DFT results

* germanium-doped Ga2O3 in the α (R-3c) phase (Ge on 6.25% of Ga sites, 2.6×10²¹ Ge atoms per cm³), without spin-orbit coupling, periodic arrangement of neutral dopant atoms, undoped bulk r2SCAN cell dimensions: HSE06 on r²SCAN geometries (remark: this method missed its lab check) calculated bandgap shift of the undoped host with the same number of added electrons and a uniform compensating background -0.249 eV, optical effective mass m*_opt of the dopant-free host with as many extra electrons and a uniform neutralizing background 0.492 mₑ, unscreened plasma frequency of the undoped host with the same number of electrons in a jellium background 2.70 eV
* InAs (F-43m) with Sn on 3.12% of the As sites (5.6×10²⁰ cm⁻³), periodic array of neutral dopants, at the undoped r2SCAN+rVV10 lattice, no spin-orbit coupling: r2SCAN (remark: the same calculation in HSE06 missed its lab check) calculated bandgap shift of the undoped host with the same number of holes and a uniform compensating background 0.010 eV, optical gap widening in a charged cell of the undoped host with as many holes and a uniform negative background 0.405 eV, optical effective mass of the undoped host with the same number of holes in a jellium background 0.476 mₑ, unscreened Drude plasma frequency of the pure host with equivalent jellium-compensated hole doping 1.27 eV
* InGaZnO4:Br (R3m, 6.25% substitution on the O site, [Br] = 3.1×10²¹ cm⁻³), Ga–Zn layer-segregated crystal, periodically repeated neutral dopant, 3m-symmetric site next to 1 Ga and 3 Zn, fixed undoped r2SCAN cell, no spin–orbit coupling: LAK on r²SCAN geometries (remark: the same calculation in HSE06 missed its lab check; the structure may be peculiar to so small a cell) calculated bandgap shift of the undoped host with the same number of added electrons and a uniform compensating background 0.034 eV, optical gap widening in a charged cell of the undoped host with as many extra electrons and a uniform positive background 2.003 eV, optical effective mass m*_opt of the dopant-free host with as many extra electrons and a uniform neutralizing background 0.644 mₑ, unscreened plasma frequency of the undoped host with the same number of electrons in a jellium background 2.56 eV
* ZnSe (F-43m) with Al on 1.56% of the Zn sites (3.4×10²⁰ cm⁻³), periodic array of neutral dopants, at the undoped r2SCAN lattice, no spin-orbit coupling: LAK on r²SCAN geometries (remark: the same calculation in HSE06 missed its lab check) calculated bandgap shift of the undoped host with the same number of added electrons and a uniform compensating background -0.003 eV, optical gap widening in a charged cell of the undoped host with as many extra electrons and a uniform positive background 0.874 eV, optical effective mass m*_opt of the dopant-free host with as many extra electrons and a uniform neutralizing background 0.312 mₑ, unscreened plasma frequency of the undoped host with the same number of electrons in a jellium background 1.23 eV
* BAs (space group F-43m) doped with Mg to 1.1×10²¹ cm⁻³ (3.12% substitution of B), without spin-orbit coupling, periodic arrangement of neutral dopant atoms, undoped bulk r2SCAN cell dimensions: r2SCAN (remark: the same calculation in HSE06 missed its lab check) calculated bandgap shift of the undoped host with the same number of holes and a uniform compensating background 0.019 eV, optical effective mass of the undoped host with the same number of holes in a jellium background 0.348 mₑ, unscreened Drude plasma frequency of the pure host with equivalent jellium-compensated hole doping 2.13 eV
* AlP (space group F-43m) doped with Se to 1.5×10²¹ cm⁻³ (6.25% substitution of P), without spin-orbit coupling, periodic arrangement of neutral dopant atoms, undoped bulk r2SCAN cell dimensions: LAK on r²SCAN geometries (remark: the same calculation in HSE06 missed its lab check) calculated bandgap shift of the undoped host with the same number of added electrons and a uniform compensating background -0.013 eV, optical effective mass m*_opt of the dopant-free host with as many extra electrons and a uniform neutralizing background 0.483 mₑ, unscreened plasma frequency of the undoped host with the same number of electrons in a jellium background 2.08 eV
* R3m InGaZnO4 with Ge substituted for 4% of the Ga atoms (4.9×10²⁰ cm⁻³), crystalline, separate Ga and Zn layers, periodic dopants (q = 0), undoped r2SCAN cell, w/o SOC: TASK on r²SCAN geometries (remark: the same calculation in HSE06 missed its lab check) calculated bandgap shift of the undoped host with the same number of added electrons and a uniform compensating background -0.011 eV, optical gap widening in a charged cell of the undoped host with as many extra electrons and a uniform positive background 0.714 eV, optical effective mass m*_opt of the dopant-free host with as many extra electrons and a uniform neutralizing background 0.367 mₑ, unscreened plasma frequency of the undoped host with the same number of electrons in a jellium background 1.36 eV
* S-substituted GaAlAs2 (P-4m2, 1.56% of As atoms replaced, dopant density 3.4×10²⁰ cm⁻³), ordered alloy, periodically repeated neutral dopants, lattice constants fixed at the undoped r2SCAN values, no SOC: TASK on r²SCAN geometries (remark: the same calculation in HSE06 missed its lab check) calculated bandgap shift of the undoped host with the same number of added electrons and a uniform compensating background -0.008 eV
* antimony-doped ZnTe (F-43m) with a dopant concentration of 5.6×10²⁰ atoms/cm³ (3.12% of the tellurium replaced), without spin-orbit coupling, r2SCAN+rVV10 cell size and shape kept as before doping, periodically spaced neutral dopants: TASK on r²SCAN geometries (remark: the same calculation in HSE06 missed its lab check) calculated bandgap shift of the undoped host with the same number of holes and a uniform compensating background 0.012 eV, optical gap widening in a charged cell of the undoped host with as many holes and a uniform negative background 0.293 eV, optical effective mass of the undoped host with the same number of holes in a jellium background 0.520 mₑ, unscreened Drude plasma frequency of the pure host with equivalent jellium-compensated hole doping 1.21 eV
* Br-doped γ-InSe (space group R3m), 2% Br on the Se sublattice, 3.4×10²⁰ cm⁻³, bulk layered crystal, ordered array of neutral dopants, site bonded to 3 In in the upper half of its layer (along z), undoped r2SCAN+rVV10 lattice, site symmetry 3m, no SOC: LAK on r²SCAN+rVV10 geometries (remark: the same calculation in HSE06 missed its lab check; another form is close in energy, and other methods may prefer it) calculated bandgap shift of the undoped host with the same number of added electrons and a uniform compensating background 0.000 eV
* MgZnO2 (Pmc21) with In replacing 12.5% of the Mg atoms, i.e. 2.6×10²¹ In atoms per cm³, ordered alloy, periodically repeated neutral dopants, lattice constants fixed at the undoped r2SCAN values, no SOC: HSE06 on r²SCAN geometries (remark: this method missed its lab check) calculated bandgap shift of the undoped host with the same number of added electrons and a uniform compensating background -0.304 eV, optical gap widening in a charged cell of the undoped host with as many extra electrons and a uniform positive background 1.417 eV, optical effective mass m*_opt of the dopant-free host with as many extra electrons and a uniform neutralizing background 0.547 mₑ, unscreened plasma frequency of the undoped host with the same number of electrons in a jellium background 2.58 eV
* Ge (Fd-3m) doped with 1.56 at.% substitutional V (6.8×10²⁰ cm⁻³), periodic charge-neutral doping, pristine r2SCAN lattice constants, SOC not included, using the L-valley conduction band edge: HSE06 on r²SCAN geometries (remark: this method missed its lab check; the band edge that is followed isn't the host's outermost in this method) calculated bandgap shift of the undoped host with the same number of holes and a uniform compensating background -0.015 eV